Simulation summary

Formula	Space group	Functional	E_form [eV per atom]
Bi4MnFe7O18	P1	PBE+U	-1.71